crystal & space group & system & functional & result \\
\hline
intermetallic BaPtCuZn & #160 & - & SevenNet-l3i5 (machine-learned potential) & volume per atom 24 A^3/atom \\
Mg₄S₂SeTe & #38 & - & hybrid DFT (HSE06) & volume per atom 26 A^3/atom \\
intermetallic MgSn₂Bi₂ & #36 & - & optB88-vdW & volume per atom 31 A^3/atom \\
Zr₃Ge₃N₈ & #166 & - & DFT (PBEsol) & bulk modulus K 206 GPa \\
Ca3Al3Si2NbO14 & P321 & - & SevenNet-l3i5 (machine-learned potential) & C44 38.74 GPa; ν (Hill average) 0.317; polycrystalline longitudinal elastic wave velocity vl 6.806 km s⁻¹; transverse sound velocity vt of the polycrystalline aggregate 3.525 km s⁻¹; elastic Debye temperature θD 509.0 K \\
TaWS3Te & P3m1 & - & DFT (LDA) & ΔHf -0.9 eV per atom \\
yttrium palladium silver germanide (YPdAgGe₂) & #119 & - & DFT (r2SCAN) & ΔHf -0.6 eV per atom \\
intermetallic Mo₃Rh₅ & #38 & - & DFT (r2SCAN) & ΔHf -0.2 eV per atom \\
tin platinum telluride (SnPtTe₄) & #74 & - & LAK & average DOS within approximately ±0.4 eV of the Fermi level 0.298 states/eV per atom \\
AlGa₃B₃N₇ & #160 & at p = 4 GPa & DFT (r2SCAN) & change in cell volume -1.610 % \\
Cr₃Sr₂As₂O₂ & #119 & under biaxial strain of -2% in the (001) plane & PBEsol+DMFT & largest screened d-shell local moment in the paramagnetic phase 3.678 μB; largest equal-time local magnetic moment of any d shell 3.779 μB \\
intermetallic Cu₂PtNiAl₂ & #99 & - & DFT (r2SCAN) & frequency of the lowest Γ-point optical mode (negative values denote imaginary frequencies) 105.6 cm-1 \\
Sr2Zn2Al & Immm & - & DFT (PBEsol) & average DOS within approximately ±0.2 eV of the Fermi level 0.593 states/eV per atom; modulus of rigidity (Hill average) 22.54 GPa; Hill Young's modulus EH 56.08 GPa; ν (Hill average) 0.244; polycrystalline longitudinal elastic wave velocity vl 3.915 km s⁻¹; transverse sound velocity vt of the polycrystalline aggregate 2.278 km s⁻¹ \\
monoclinic fergusonite NbLuO₄ & - & under biaxial strain of +2% in the (001) plane & hybrid DFT (HSE06) & computed bandgap energy 5.5 eV \\
WPtCu & P4/nmm & +2% biaxial strain in the (110) plane & DFT (PBEsol) & volume per atom 14 A^3/atom \\
Ag₂Sr₂PAs & #187 & at p = 3 GPa & r²SCAN0 & computed bandgap energy 1.7 eV \\